- Al5Ga3Sb4As4 (Cm): HSE06 effective mass of electrons 0.20 m_0
- tetragonal Sn2GeSiO8 (I-4), constrained to the Ti2GeSiO8 lattice: r2SCAN effective mass of electrons 0.29 m_0
- ScSb3Se4Te2, 2D form, uniaxially strained in-plane by +3%, normal to a shortest lattice vector: LDA effective mass of electrons 0.19 m_0
- orthorhombic CsPo (Pbam), (001) plane strained biaxially by +3%, remaining dimensions unchanged: r2SCAN effective mass of electrons 0.79 m_0